compound & symmetry & case & functional & remark & result \\
\hline
Σ73 (1 1 12)[1-10] symmetric tilt grain boundary in bcc Ta & - & - & PBEsol with spin–orbit coupling + Landauer transport & the same calculation in r2SCAN missed its lab check & RA 0.497 fΩ m²; average reflection probability R 47.3 %; ballistic Landauer conductance per unit area 0.9521 ×10¹⁵ S/m² \\
4H-SiC & P63mc & interstitial Au, net spin 1 μB at charge 0 and 0 μB at charge -1, in a metastable form at charge 0 & r2SCAN meta-GGA & one charge is never the lowest (negative U); such values missed their lab check & lattice relaxation energy in charge state 0, starting from the relaxed structure of charge state -1 0.45 eV; mean number of phonons emitted (Huang–Rhys factor) on relaxing in charge state 0 from the charge -1 geometry 12; effective harmonic phonon energy of the q = 0 potential energy curve in the 0/-1 configuration coordinate diagram 33 meV; lattice relaxation energy in charge state -1, starting from the relaxed structure of charge state 0 0.43 eV; mean number of phonons emitted (Huang–Rhys factor) on relaxing in charge state -1 from the charge 0 geometry 10; effective harmonic phonon energy of the q = -1 potential energy curve in the 0/-1 configuration coordinate diagram 35 meV \\
clean RuAl(110) & - & surface Ru atom (bonded to H, 6 Al and 4 Ru, and to C of the adsorbate; 0.1 Å above the adsorbate-free surface's top heavy atom) beside reacted SiMe3(OMe) (split into C3H9OSi (on Al and Ru) and CH3 (on Al and Ru)), surface concentration Γ = 1.00 nm⁻² & RPBE ΔSCF on r2SCAN+rVV10 geometries & its lab check passed, but had no case like this; other products may be lower & ΔBE(Ru 3d5/2) vs. the substrate peak 0.09 eV \\
H/Si$_{0.5}$Ge$_{0.5}$(100)-(2×1) at a coverage of one H on each dimer atom & - & etch step (*Si)Si(OH)3 + H2O(g) + H2O(g) → *SiH + H2O(g) + Si(OH)4(g) (H2O breaking the last Si-Si back bond, with a second H2O as the proton's relay; once the site has reacted with 2 H2O), starting coordination of the Si site: 3 O at 1.63, 1.64, 1.65 Å + 1 Si at 2.36 Å, scissile bond 2.36 Å, A$_{cell}$ = 1.22 nm² & r2SCAN+rVV10 & may include the relief of strain in an etched pit; one random arrangement of the alloy & new Si-H bond length in the product 1.49 Å \\
amorphous SiO$_2$ with a surface OH density of 4.1 nm⁻² & - & band of the Si-O stretch of OH bonded to Si (mixed with the bend of OH bonded to Si; motion of the slab's own bonds; the highest in wavenumber of 3 such; one mode per cell) at the reacting site after the step O-SiHCl2* + H2O → O-SiHCl(OH)* + HCl (earlier: SiHCl3 binds at O-H and loses Cl as HCl), simulation cell of 1.5 nm² & rev-vdW-DF2 & such values missed their lab check in r2SCAN+rVV10; one small patch, and a learned potential made the glass; the product may have lower forms & harmonic frequency 1001 1/cm \\
V_O with 2 added H near the a-Al$_2$O$_3$/a-InGaZnO$_4$ interface & - & distance from interface 2 into the amorphous InGaZnO$_4$: 0.7 Å & r2SCAN meta-GGA & one site in one model; a lower structure may be missing; not checked against measurements & energy required to remove 2 H as free atoms, with the charge staying at +2 5.83 eV \\
amorphous InGaZnO$_4$ generated with a cooling rate of 3 K/ps & - & metal atom (of those within 4 Å) whose 1s level changes most at an O vacancy (charge +2) & r2SCAN ΔSCF & not checked against measurements; a learned potential made the glass; some sites aren't minima in HSE06; some sites include a lasting rearrangement of the glass & 1σ width of the Ga 2p core-level shift (CLS) distribution for the 6 sites where that species is Ga 0.54 eV \\
two-atom system of uncharged Be and Pt in free space & - & lowest-energy electronic solution found, vs. two non-interacting atoms & scalar-relativistic ωB97M-V & not checked against measurements; lacks spin-orbit coupling, which matters here & interaction potential at an internuclear distance of 0.7 Å 165.7 eV; interaction potential at an internuclear distance of 0.8 Å 99.62 eV; interaction potential at an internuclear distance of 0.9 Å 60.42 eV; interaction potential at an internuclear distance of 1 Å 35.92 eV; interaction potential at an internuclear distance of 1.1 Å 20.75 eV; interaction potential at an internuclear distance of 1.2 Å 11.33 eV \\
NO(ads) on clean Ru(0001) & - & associative (non-dissociative) adsorption at 0.99 nm⁻² & rev-vdW-DF2 & the same calculation in r2SCAN+rVV10 missed its lab check & E$_{ads}$ (negative for stable adsorption) -2.86 eV \\
reaction cyclo[CH2CH2CH2CH2CH2]* → cyclo[CH2CH2CH2CH2CH]* + H* on Mo/N-terminated β-Mo2N(001) & - & - & harmonic transition-state theory on optB88-vdW//rev-vdW-DF2 & the same calculation in rev-vdW-DF2 missed its lab check on barriers & log10 of the forward rate coefficient in s⁻¹ at 200 °C 5.7; log10 of the forward rate coefficient in s⁻¹ at 300 °C 6.9; log10 of the forward rate coefficient in s⁻¹ at 400 °C 7.8; log10(k$_{rev}$/s⁻¹) at 300 °C, per site at unit coverages 5.5; common logarithm of the reaction probability per molecule striking the surface from the gas at 300 °C -2.9 \\
unsupported AlN(110) film (NaCl structure, Fm-3m, 3 cation layers) & - & nothing adsorbed on either face & r2SCAN+rVV10 & not checked against measurements & mean cation–anion bond length in cation layer 1 (numbered from the surface, average of the two faces) 1.983 Å; mean cation–anion bond length in cation layer 2 (numbered from the surface, average of the two faces) 1.997 Å \\
amorphous-phase ZrF$_4$ & - & reaction ZrCl3* + F* → Zr vacancy + ZrFCl3(g) at a top Zr atom (originally bonded to 6 F), cell area 1.39 nm² & r2SCAN+rVV10 & not checked against measurements; a state may be metastable; one site of one small amorphous model & energy change on desorption of the etch product 1.96 eV \\
e + SiH$_3$(C2H3) → SiH$_3$⁻ + C$_2$H$_3$ (dissociative attachment, gas phase) & - & - & r2SCAN-D4//ωB97X-D3(BJ) & not checked against measurements & thermodynamic threshold (T = 0 K) 2.48 eV \\
gas-phase dissociative electron attachment e⁻ + AsH2Et → AsHEt + H⁻ & - & - & r2SCAN-D4//ωB97X-D3(BJ) & not checked against measurements & thermodynamic threshold (T = 0 K) 2.35 eV \\
clean (110) surface of tungsten & - & reaction SiMe3Cl → SiC3H9* + Cl* (SiMe3Cl = chlorotrimethylsilane), 10 Pa gas pressure, 1.13 nm² cell & transition-state theory on optB88-vdW//r2SCAN+rVV10 & r2SCAN+rVV10 missed its lab check on sticking probabilities; with estimated vibrations & log10 of the net rate per site in s⁻¹ at 150 °C, ignoring competing reactions 1.4; log10 of the net rate per site in s⁻¹ at 250 °C, ignoring competing reactions 1.2; log10 of the net rate per site in s⁻¹ at 350 °C, ignoring competing reactions 0.9; log10 of the net rate per site in s⁻¹ at 450 °C, ignoring competing reactions -0.6 \\
two-atom system of uncharged Si and Ag in free space & - & lowest-energy electronic solution found, vs. two non-interacting atoms & scalar-relativistic MP2 & not checked against measurements & interaction potential at an internuclear distance of 0.2 Å 11691.5 eV; interaction potential at an internuclear distance of 0.25 Å 7179.7 eV; interaction potential at an internuclear distance of 0.3 Å 4749.2 eV; interaction potential at an internuclear distance of 0.35 Å 3311.3 eV; interaction potential at an internuclear distance of 0.4 Å 2339.2 eV; interaction potential at an internuclear distance of 0.45 Å 1673.9 eV \\
amorphous indium gallium zinc oxide with an atomic ratio of In:Ga:Zn = 2:1:1 & - & O atom (bonded to 3 In and 1 Ga at 1.97 to 2.34 Å), defect-free quenched configuration #2 & r2SCAN meta-GGA & such values missed their lab check; a learned potential made the glass & electric quadrupole coupling constant C_Q of the O-17 nucleus -3.71 MHz; EFG asymmetry parameter η 0.51 \\
wurtzite ZnO & P63mc & interstitial O, charge +1, spin 1/2, about C1 symmetry, nucleus: Zn with 4 O at 1.91 to 2.07 Å, 2.07 Å from the atom with the most spin, mean of 2 alike & DD-PBE0 on HSE06 geometries & - & eQV_zz/h (⁶⁷Zn) 39.6 MHz; net spin within the atom's Voronoi cell 0.007 electrons \\
cluster of 2 Sb atoms on the bare TiN(100) surface & - & most stable cluster geometry obtained, surface reaction not included & RPBE & the same calculation in r2SCAN+rVV10 missed its lab check & binding energy per atom relative to isolated adatoms (positive = bound) 0.06 eV; energy cost of splitting off one atom as an isolated adatom 0.12 eV; binding energy per atom relative to free atoms (positive = bound) 1.92 eV \\
gas-phase abstraction Ru(CH2CHCHCH2)(PhEt) + Cl → Ru(cyclo[C(CH2CH2)CHCHCHCHCH])(CH2CHCHCH2) + HCl & - & PhEt: ethylbenzene & PBE0-D3(BJ)//ωB97X-D3(BJ) & the same calculation in ωB97M-V missed its lab check on transition metals' reaction enthalpies & enthalpy of reaction at 298 K -14.8 kJ/mol \\
gaseous GeCl(NMe2) & - & name: chloro(dimethylamido)germanium & binary-encounter-Bethe (BEB) theory on Hartree-Fock orbitals with an ωB97M-V threshold & not checked against measurements & k$_{iz}$ (Maxwellian, T$_e$ = 2 eV) 5e-16 m³/s; k$_{iz}$ (Maxwellian, T$_e$ = 3 eV) 3.6e-15 m³/s; k$_{iz}$ (Maxwellian, T$_e$ = 5 eV) 2.1e-14 m³/s; k$_{iz}$ (Maxwellian, T$_e$ = 10 eV) 1e-13 m³/s \\
Al(CH$_3$CH(CH$_3$)O)(CH$_3$)$_2$/γ-TiAl(110) (Al termination) & - & - & detailed balance with unit sticking on rev-vdW-DF2 & this method missed its lab check on binding energies & log10(k$_d$/s⁻¹) for desorption at 200 °C 0.0; log10(k$_d$/s⁻¹) for desorption at 300 °C 3.4; log10(k$_d$/s⁻¹) for desorption at 400 °C 5.7 \\
polar orthorhombic (Pca21) ZrO2 with Sc on 12.5% of the cation sites and compensating vacancies on 3.12% of the O sites & - & stress-free, one quasi-random Zr28Sc4O62 cell, uniform polarization reversal with oxygen crossing the cation planes, through Pbcm & r2SCAN+rVV10 & this method missed its lab check; the polar phase is strongly distorted; real films switch at far lower fields & intrinsic E$_c$ from the steepest slope of the path (forward) 17.5 MV/cm; E$_c$,int from the path's maximum slope, backward direction 17.3 MV/cm \\
reactant complex of the gas-phase oxidative addition Rh(C2H4)Cp + HI → RhH(C2H4)CpI & - & singlet state & ωB97X-D3(BJ) & - & I-H internuclear distance for the bond broken in going from reactants to products 1.62 Å; I-H MBO (bond broken on reaction) 0.94; r_Rh–I (bond formed during the reaction) 2.58 Å; Rh-I MBO (bond formed on reaction) 0.58; r_Rh–H (bond formed during the reaction) 3.39 Å; Rh-H MBO (bond formed on reaction) 0.00 \\